Within PBEsol, the tin mercury lead sulfide Sn3HgPb2S6 in P-31m (remark: doubtful: the cell and its end members may not have kept one structure) is found to have a mixing enthalpy with respect to P-3m1 SnHgS2 and P-3m1 SnPbS2 of 22.31 meV per atom.